DFT results

formula & space group & case & theory & remark & result \\
\hline
PTlF$_6$ & No. 148 & - & optB88-vdW & doubtful & m$_e$* 0.65 mₑ \\
SbNO2F6 & Cmmm & at 2 GPa & r2SCAN+D3(BJ) & - & strong-absorption edge at α = 10 × 10⁴ cm⁻¹ 4.933 eV; R(589 nm) 5.238 %; index of refraction at 589 nm 1.594; k at 589 nm 0.000; index of refraction at 193 nm 1.790; k at 193 nm 0.103 \\
C$_5$RuSe$_5$ & No. 15 & - & r2SCAN+rVV10 & - & m$_e$* 2.87 mₑ \\
CaLaGa4 & F-43m & on the lattice of CaLaAl4 & r2SCAN+SOC & - & computed band gap E$_g$ 0.00 eV \\